Ba2ZrSnO6 (Fm-3m) was studied in CHGNet 0.3.0 (machine-learned potential) (remark: doubtful), where its energy of mixing from BaZrO3 and BaSnO3 in the I4/mcm structure equals -34.26 meV/atom.